DFT results

According to DFT (r2SCAN), TaZrC (P3m1) has a formation energy of -0.7 eV per atom. According to SCAN+rVV10, CaMg2SeS2 (Immm) has an average volume per atom of 20 Å³/atom. At the DFT (r2SCAN) level, Ta2V4C3N3 (P3m1) shows an average DOS within approximately ±0.4 eV of the Fermi level of 0.513 states/eV per atom. At the mBJ level, AlTaO4 (Cmmm) shows a calculated band gap Eg of 3.3 eV. At the DFT (LDA) level, 2H-niobium(IV) selenide (ε_biax = +4.5% in the (0001) plane, all other strains zero) shows a frequency of the lowest Γ-point optical mode (negative values denote imaginary frequencies) of 11.08 cm⁻¹. At the SevenNet-l3i5+D3(BJ) (machine-learned potential) level, MgCd2ZnTe4 (R3m) shows a bulk modulus of 40 GPa. According to DFT (r2SCAN), SrCo2O3 (Cmmm) has a density ρ of 5.382 g/cm^3, a mean nearest-neighbour distance of 1.982 Å, an a-axis lattice constant of 3.851 Å, a lattice constant b of 11.38 Å, a c of 3.570 Å and an average nearest-neighbor distance at the 4-coordinate Co site of 1.893 Å. According to r2SCAN+D3(BJ), Cd3HgSeTe3 (R3m) has a calculated band gap Eg of 0.5 eV. According to DFT (r2SCAN), lanthanum orthoniobate (LaNbO4) (I4_1/a) ((001) in-plane biaxial strain of +0.8%) has a strain perpendicular to the (001) plane of -0.693 %. According to DFT (r2SCAN), TaNb2Au3 (P4/mmm) (at the lattice parameters of TaNb2Rh3) has a resistivity ρ at 300 K of 10 μΩ·cm. According to DFT (PBEsol), MnRhCoSi (F-43m) has a c12 of 195.3 GPa, a c44 of 118.5 GPa, a largest local magnetic moment (spin contribution) of 3.290 Bohr magnetons, a Poisson's ratio (Voigt–Reuss–Hill average) of 0.329, a longitudinal wave velocity of the polycrystalline aggregate of 6.493 km s⁻¹ and a transverse wave speed cT in a polycrystalline solid of 3.279 km s⁻¹. According to r2SCAN+rVV10, BaCoAsO6 (P312) has an average volume per atom of 13 Å³/atom. According to DFT (PBEsol), CsRbAu2O4 (Amm2) (at a pressure of 2 GPa) (remark: without LO-TO splitting) has a top zone-centre optical mode of 611 cm⁻¹. At the DFT (r2SCAN) level, CaAg3Ga2 (Cmmm) ((001) in-plane biaxial strain of +1%) shows an average volume per atom of 20 Å³/atom. At the DFT (PBEsol) level, YSnN2 (R-3m) shows an average DOS within approximately ±0.2 eV of the Fermi level of 0.729 states/eV per atom, a mean magnitude of the group velocity on the Fermi surface of 2.834 10⁵ m/s, a Voigt–Reuss–Hill shear modulus of 68.29 GPa, a polycrystalline Young's modulus (Hill) of 176.1 GPa, a c11 of 234.7 GPa and a c12 of 70.81 GPa. At the MACE-MPA-0 (machine-learned potential) level, CGe2Si5 (Pmm2) shows a frequency of the lowest Γ-point optical mode (negative values denote imaginary frequencies) of 86.53 cm⁻¹.